NbPt₃, (100)-oriented film, ~9 Å thick, outermost Pt replaced by Au / rMS-RPBEl / near-Fermi-level density of states (DOS, window half-width ≈ 0.2 eV) 0.562 states/eV per atom